## adsorbate-free TiN(100) paired with non-crystalline Al$_2$O$_3$ bearing 7.2 OH per square nanometre, initial uptake of WF6 with no inhibitor, precursor pressure of 10 Pa
transition-state theory on r2SCAN+rVV10 (no better than guessing on published processes) results
remark: this method missed its lab check on sticking probabilities; first steps on ideal surfaces, not a film's selectivity; one patch of a glass that a learned potential made; the slab has a lower form; this approach missed its lab check on selectivity; uptake on Al2O3 may be too high; uptake on TiN(100) may be too high
log10 of the uptake rate on TiN(100) over that on Al$_2$O$_3$ at 250 °C: 0.0
log10 of the uptake rate on TiN(100) over that on Al$_2$O$_3$ at 400 °C: 0.3
log10 of the uptake rate on TiN(100) over that on Al$_2$O$_3$ at 550 °C: 0.8